EtOH adsorbed on Si(100)-(2×1), with one Cl on each dimer atom, intact molecule, surface coverage 0.85 nm^-2 / r2SCAN+rVV10 / shortest nonbonded distance from H of the adsorbed species to Cl of the substrate surface: 2.85 Å